DFT results

| compound | system | method | remark | result |
|---|---|---|---|---|
| substitutional Si on an Hf site near the amorphous HfO$_2$/amorphous In$_3$GaZn$_2$O$_8$ interface | d = 0.2 Å from interface 1 into a-In$_3$GaZn$_2$O$_8$, local coordination 6 × O | r2SCAN | one site in one model; the glass itself may hold the carrier; includes a wider rearrangement of the stack; involves a charge at which the stack's own anions bond to each other; not converged with the cell's size; the same calculation in HSE06 missed its lab check | transition level above valence band of amorphous In3GaZn2O8 (+2/0) 0.03 eV |
| near-interfacial O_i defect in an a-Al$_2$O$_3$/a-In$_3$GaZn$_2$O$_8$ stack | 3.4 Å into amorphous In$_3$GaZn$_2$O$_8$ from interface 2, bonded to 1 In + 1 O + 1 Zn at charge 0 and to 1 In + 2 Zn at charge -2 | HISS | one site in one model; the defect moves or rebonds away from this site; not converged with the cell's size; its depth differs with its charge; the same calculation in HSE06 missed its lab check | transition level above valence band of amorphous In3GaZn2O8 (0/-2) 1.88 eV |